With r²SCAN, we obtain for CuPd3La2 (space group Pmm2, no. 25) an imaginary dielectric function ε_2 (interband only) at 3 eV of 14 and an imaginary dielectric function ε_2 (interband only) at 5 eV of 6.9.